Computed values

Formula & System & Theory & Remark & log10 of the uptake selectivity for Ru(0001) over SiO2 (ratio of rates) at 150 °C & log10 of the uptake selectivity for Ru(0001) over SiO2 (ratio of rates) at 250 °C & log10 of the uptake selectivity for Ru(0001) over SiO2 (ratio of rates) at 350 °C \\
\hline
bare Ru(0001) versus amorphous SiO2 with 4.1 OH per nm² & initial uptake of bis(2,4-dimethylpentadienyl)ruthenium after the inhibitor bis(dimethylamino)dimethylsilane (100 Pa; a full layer wherever it stays), precursor at 10 Pa & transition-state theory on r²SCAN+rVV10 (no better than guessing on published processes) & this method missed its lab check on sticking probabilities; first steps on ideal surfaces, not a film's selectivity; one patch of a glass that a learned potential made; the slab has a lower form; this approach missed its lab check on selectivity; uptake on Ru(0001) may be too high; uptake on SiO2 is rough & -2.7 & -2.7 & -2.5 \\